Computed values

formula  theory  remark  activation energy for adatom hopping along the foot of the step [eV]  interlayer hopping barrier E_a, upper step edge → lower terrace [eV]  push-out barrier for step descent, from the upper edge [eV]
Rh/Al(100), single adatom at a close-packed step  r²SCAN+rVV10  this method missed its lab check on barriers; the adatom is metastable, as it's lower once it enters or rearranges the surface  0.718  0.231  0.003